Computed values

| crystal | system | theory | remark | ΔE of reaction with adsorbates at infinite separation [eV] |
|---|---|---|---|---|
| the reaction CH3OH* → CH2OH* + H* on Rh(211) precovered with 1.7 acac per nm² | 1.78 nm² cell, acac: acetylacetonate | optB88-vdW//rev-vdW-DF2 | not checked against measurements | -0.03 |
| elementary step Ir(cyclo[CH2CHCHCHCHCH])(EtCp)(ads) → Ir(EtCp)(ads) + cyclo[CH2CHCHCHCHCH](ads) on Ir(100) | - | RPBE//rev-vdW-DF2 | this method puts whole depositions too far uphill; an adsorbate's ring lies on the surface, and has nearly left its metal | -1.80 |
| surface reaction NH3_ads + Cl_ads → NH2_ads + HCl_ads on Al-terminated Ni2Al3(10-11) | - | optB88-vdW//rev-vdW-DF2 | not checked against measurements | 1.28 |